| Crystal | Theory | Remark | Hole mass (harmonic mean over directions) [m_e] |
|---|---|---|---|
| spinel cadmium indate | GGA-PBEsol | doubtful | 1.695 |